- m-hafnium oxide, vanadium in an interstitial position, ground-state configuration along the migration path: HSE06 (remark: a rival form or path lies close; the supercell may bias an open shell's anisotropy; not checked against measurements) P_min (q = +2, EF at VBM), lowest principal value of the elastic dipole tensor Pij (P > 0 for expansion) -3.9 eV, intermediate principal value of the elastic dipole tensor (positive = expansive) for charge state +2, Fermi level at the VBM 12.1 eV, largest principal value of the elastic dipole tensor in charge state +2 with the Fermi level at the VBM (positive for lattice expansion) 19.7 eV